DFT results

1. monoclinic HfO2 [P21/c], S on O's site next to interstitial O, charge -2, on the O site with 3 Hf at 2.04 to 2.14 Å, atom: Hf with 6 O at 2.11 to 2.19 Å and 1 S at 2.42 Å, 2.3 Å from the defect: PBEsol ΔSCF on r2SCAN geometries (remark: such values missed their lab check, which had only other elements; the frozen core may make Hf's shifts 10 to 20% too large) Hf 4f binding energy shift with respect to the pristine bulk -0.52 eV